Simulation summary

[PBEsol] Sc2PBi [R-3m], (11-20) facet, 7.6 Å film: DOS within ~0.2 eV of EF = 0.583 states/eV per atom
[PBEsol] CsCoC4O4 [I-4], V_Co×, 40-atom cell, from the pure elements: formation energy E_f = 5.73 eV
[PBEsol] AgAl3 [P4/nmm]: atomic volume = 16.3 Å³/atom
[rVV10] ordered Hg0.75Zn0.25S [P-43m]: computed HOMO-LUMO gap = 0.000 eV